Computed values

| compound | space group | system | functional | result |
|---|---|---|---|---|
| VMo3Cu4Al4 | I4mm | at 8 GPa | r2SCAN | volume per atom 13.3 Å3/atom |
| Ni5Pd | Cmmm | - | r2SCAN | magnetic moment per atom 0.69 μ_B/atom |
| C54-titanium disilicide | - | under uniaxial strain of +1.2% in the [100] direction | TM | density of states within about 0.2 eV of the Fermi energy 0.360 states/eV per atom; elastic strain energy 1.921 meV atom⁻¹; tension-positive uniaxial stress 3.928 GPa |
| Br4Cu2Zn | P-42m | - | LDA | volume per atom 23.1 Å3/atom |